{"compound": "gaseous GaC6H16NO in the saturated vapor over solid Ga2(dmae)2(Me)4", "system": "molecular crystal, space group Pna21, hypothetical packing copied from the In analogue", "method": "r²SCAN+rVV10//rev-vdW-DF2", "remark": "the same calculation in rev-vdW-DF2 missed its lab check on differences between like compounds; melting and decomposition are ignored", "mole fraction (at the temperature where the vapor pressure is 1 Torr)": 0.14}